Computed values

1. F at an interstitial site in amorphous In-Ga-Zn oxide (In:Ga:Zn = 2:1:3 at. ratio), site occupied as fluoride at defect charge -1, F lying 1.95 and 1.96 Å from two Zn cations and 2.60 Å from one In, electron chemical potential at the CBM, ½F₂ reference state: HSE06 (relaxed in HSE06) (remark: a learned potential made the glass; not checked against measurements; one site in one model) formation energy (charge -1) -2.91 eV
2. amorphous 2:1:2 indium-gallium-zinc oxide, O atom (bonded to 3 In and 1 Zn; 3.05 Å from the defect) at an O vacancy holding one H (charge -1; as H on metal; the missing O was bonded to 2 In, 1 Ga and 1 Zn; nearest metals Zn at 1.9 Å, In at 2.0 Å, In at 2.5 Å, Ga at 2.6 Å and Zn at 3.2 Å): r²SCAN (remark: not checked against measurements; a learned potential made the glass; metals trap two of the electrons, and in HSE06 such forms are almost never as stable as charge +1; without the cell's charged background, about 0.2 eV higher per unit of positive charge; with the core hole its sign may differ) initial-state O 1s binding-energy shift (relative to its element's mean in the defect-free film) 0.35 eV, initial-state O 1s binding-energy shift (relative to the same atom without the defect) 0.20 eV
3. aqueous equilibrium [Al(H2O)6]³⁺ + C10H12N2O8⁴⁻ ⇌ [Al(C10H12N2O8)]⁻ + 6 H2O, ligand, in any protonation state: ethylenediaminetetraacetate: ωB97M-V/SMD//B3LYP-D4 with 12 explicit outer waters (remark: this method missed its lab check; the method's mean absolute error on like measurements is 1.8 log units) log10 of the binding constant at 25 °C 32.7, standard Gibbs energy of reaction at 25 °C -186.9 kJ/mol
4. gas-phase reaction Rh(CH2CHCH2)3 → Rh(CH2CHCH2)2 + CH2CHCH2: ωB97M(2)//PBE0-D3(BJ) (remark: not checked against measurements; far from the other functionals) reaction enthalpy at 298 K 260.1 kJ/mol
5. Ge(100) 2×1 with both atoms of every dimer bearing one Cl, etch step (*Ge)2(*GeCl)GeCl + HCl(g) → (*Ge)2GeCl2 + *GeHCl (HCl breaking the Ge-Ge dimer bond), lateral cell area of 1.28 nm²: rev-vdW-DF2//r2SCAN+rVV10 (remark: not checked against measurements) adsorption energy before reaction (negative if bound) -0.13 eV, reaction energy (from the separated reactants to the product) 0.22 eV
6. Y,Ga-codoped polar orthorhombic (Pca2_1) Hf₀.₅Zr₀.₅O₂ with Y on 3.12% and Ga on 3.12% of the cation sites and compensating vacancies on 1.56% of the O sites, zero external stress, random alloy modelled by one Hf₁₅Zr₁₅YGaO₆₃ SQS: GGA-PBEsol (remark: not checked against measurements) lattice constant a 5.237 Å, lattice constant b 5.041 Å, lattice constant c 5.069 Å
7. crystalline SiO₂ in the α-cristobalite form, (101) face, with 4.9 F atoms/nm², etch step (*O)SiF3 + H(g) → *O• + SiHF3(g) (H• breaking the last Si-O back bond, from the Si side; once the site has reacted with 2 HF), lateral cell area of 1.63 nm²: transition-state theory on HSE06-D3(BJ)//r2SCAN+rVV10 with a ωB97M-V cluster correction (remark: r2SCAN+rVV10 missed its lab check on barriers; semilocal DFT tends to lower or remove radicals' barriers) log10 of the rate of crossing the barrier in s⁻¹ (from the gas at 1 Torr, per free site, 25 °C) -39.0, log10 of the rate of crossing the barrier in s⁻¹ (from the gas at 1 Torr, per free site, 250 °C) -20.1, log10 of the rate of crossing the barrier in s⁻¹ (from the gas at 1 Torr, per free site, 600 °C) -10.2
8. initially bare Ru(0001), then modified (added Cl: 4.0 per nm²), recoil ejection of Cl from the surface, kick along the outward normal to the Cl atom, which has 3 Cl-Ru bonds to the surface and is outermost, 0.76 nm² cell at 0 K, one trajectory after a recoil of 4.087 eV: r2SCAN molecular dynamics kinetic energy of the Cl along the normal (at 12.94 fs) 3.29 eV, kinetic energy of the Cl along the normal (at 24.23 fs) 2.41 eV, kinetic energy of the Cl along the normal (at 40.61 fs) 1.53 eV, kinetic energy of the Cl along the normal (at 61.39 fs) 0.94 eV, kinetic energy of the Cl along the normal (at 82.69 fs) 0.66 eV
9. gas-phase reaction AlMe2(OSiH3) → AlMe2 + OSiH3: a collision-limit estimate on PBE0-D3(BJ) (remark: not checked against measurements) log10 of an upper bound on the high-pressure rate constant in s⁻¹ (200 °C) -42.9, log10 of an upper bound on the high-pressure rate constant in s⁻¹ (300 °C) -32.4, log10 of an upper bound on the high-pressure rate constant in s⁻¹ (400 °C) -25.0
10. wurtzite AlN with Zn on 4.17% of the cation sites and Si on 4.17% of the cation sites, stress-free, one quasi-random Al44Zn2Si2N48 cell: r2SCAN+rVV10 effective coordination number of Al 4.0, mean bond length of Al 1.887 Å, effective coordination number of Zn 4.0, mean bond length of Zn 2.016 Å, effective coordination number of Si 4.0, mean bond length of Si 1.774 Å
11. pair of neutral K and Pd atoms in vacuum, lowest-energy electronic solution found, vs. two non-interacting atoms: scalar-relativistic CCSD(T) (remark: not checked against measurements) interaction energy (0.7 Å apart) 533.0 eV, interaction energy (0.8 Å apart) 311.8 eV, interaction energy (0.9 Å apart) 187.6 eV, interaction energy (1 Å apart) 116.7 eV, interaction energy (1.1 Å apart) 74.41 eV, interaction energy (1.2 Å apart) 47.84 eV
12. reaction Mo((CH3)3CN)2Cl2* + B* → Mo((CH3)3CN)2Cl* + BCl* on Mo(110): RPBE//rev-vdW-DF2 (remark: the barrier may be far too high, as the path may not begin at the reactant's lowest pose) activation barrier from the separately adsorbed reactants 1.59 eV
13. low-density non-crystalline InGaZnO₄ (mass density 5.53 g/cm³), Ga atom (bonded to 4 O; 3.88 Å from the defect) at an O vacancy holding two H (charge 0; as two H on metals; the missing O was bonded to 1 In, 1 Ga and 1 Zn; nearest metals Zn at 2.6 Å, In at 2.6 Å, Ga at 2.7 Å, Zn at 2.9 Å and Zn at 3.2 Å): r²SCAN (remark: not checked against measurements; a learned potential made the glass; with the core hole its sign may differ) initial-state Ga 1s binding-energy shift (relative to its element's mean in the defect-free film) -0.15 eV, initial-state Ga 1s binding-energy shift (relative to the same atom without the defect) -0.29 eV
14. hydrolysis of the W–O bond in the WO₃ cluster model WO₂(OH)-OWO₂OH by H2O in aqueous solution, hydrolysis in pure water, 3 additional explicit water molecules: r2SCAN-D4/SMD//B3LYP-D4 (remark: this method missed its lab check; the change with temperature is unreliable; the metal has fewer neighbors than in many solids, so may react far more easily than its film; the metal may hold too few waters; ωB97M-V's barriers on metals are below measured ones; forms with a further bridge, which can be much lower, were left out) log10 of the Eyring rate per bond in s⁻¹ (80 °C, in pure water) 7.1, log10 of the Eyring rate per bond in s⁻¹ (160 °C, in pure water) 8.0
15. gas-phase dissociative ionization e⁻ + GeCl2(NMe3) → GeCl2 + NMe3⁺ + 2 e⁻: PBE0-D3(BJ)//ωB97X-D3(BJ) (remark: not checked against measurements) thermochemical threshold energy at 0 K 8.72 eV
16. gaseous InHEt2⁻, doublet, anion of: diethylhydridoindium: ωB97X-D3(BJ) Hirshfeld charge on the In atom 0.01 e, Hirshfeld charge on the lone H on the central In -0.24 e, Hirshfeld charge on each ethyl ligand -0.39 e, Hirshfeld spin population on the In atom 0.75, Hirshfeld spin population on the lone H on the central In 0.06, Hirshfeld spin population on each ethyl ligand 0.1
17. 3C-silicon carbide, substitutional vanadium impurity at the Si site, q = +1, defect density 1×10²⁰ cm⁻³, without phonon-carrier scattering: r2SCAN + T-matrix and Boltzmann transport (remark: this method missed its lab check on dopants that give free carriers) mean phonon-defect scattering rate from the mass change alone (2 THz) 0.047 ns⁻¹, mean phonon-defect scattering rate from the mass change alone (3 THz) 0.28 ns⁻¹, mean phonon-defect scattering rate from the mass change alone (4 THz) 1.1 ns⁻¹, mean phonon-defect scattering rate from the mass change alone (6 THz) 12 ns⁻¹, mean phonon-defect scattering rate from the mass change alone (8 THz) 73 ns⁻¹, mean phonon-defect scattering rate from the mass change alone (12 THz) 36 ns⁻¹
18. CrO + F⁺ + 2e⁻ channel in the electron ionization of gas-phase CrOF: ωB97M-V//ωB97X-D3(BJ) (remark: not checked against measurements) thermochemical threshold energy at 0 K 23.02 eV
19. gas-phase dissociative ionization e⁻ + SiF(OMe) → SiF⁺ + OCH3 + 2 e⁻: ωB97M-V//ωB97X-D3(BJ) (remark: not checked against measurements) thermochemical threshold energy at 0 K 12.16 eV
20. amorphous Ga-Zn oxide (Ga:Zn = 5:1), H atom (no metal; nearest O at 2.62 and 2.70 Å; H at 0.746 Å) at an O vacancy holding two H (charge +1; as H2; the missing O was bonded to 3 Ga; nearest metals Ga at 1.7 Å, Ga at 2.6 Å, Ga at 2.8 Å, Ga at 2.9 Å and Ga at 3.4 Å): LAK on r2SCAN geometries (remark: not checked against measurements; a learned potential made the glass; this form is never the stable one in HSE06) isotropic ¹H hyperfine coupling 14.5 MHz, principal ¹H hyperfine value (smallest in size) 12.6 MHz, principal ¹H hyperfine value (middle in size) 13.4 MHz, principal ¹H hyperfine value (largest in size) 17.5 MHz
21. single Zn adatom on clean α-Al₂O₃(0001), adsorption only, no surface reaction: HSE06+D3(BJ)//r2SCAN+rVV10 (remark: the same calculation in r2SCAN+rVV10 missed its lab check; the program warned about an electronic state) binding energy against the free atom (positive if bound) 0.37 eV
22. ZrO2 [P42/nmc], Li on Zr's site: r²SCAN (remark: the spin is unsure) unpaired electrons (charge +2) 1, unpaired electrons (charge -1) 0.0, unpaired electrons (charge -3) 0.0, local moment on the Li atom (charge +2, in its PAW sphere) 0.00 μB
23. the aqueous cleavage of the Si-N bond of Si(NHSiH3)3-NH2 (a cluster model of silicon nitride) by water (helped by H2SO4), 3 further explicit waters, etchant at 1 mol/L, its parts already together, associative path: ωB97M-V/SMD//B3LYP-D4 (remark: this method missed its lab check) Gibbs energy of the fourth transition state relative to the separated reactants (Si-N breaks, 25 °C) -9.3 kJ/mol, Gibbs energy of the product complex relative to the separated reactants (25 °C) -79.2 kJ/mol
24. amorphous oxide of In and Ga in the atomic ratio 1:1, In atom (bonded to 5 O at 2.04 to 2.24 Å), no defects, quench #2: LAK on r2SCAN geometries (remark: such values missed their lab check, which had only other elements; a learned potential made the glass) quadrupole coupling C_Q of ¹¹⁵In -220 MHz